ordered ReS₁.₂₅Se₀.₇₅ [Pm]; PBE+D3(BJ); volume 18.1 Å³ per atom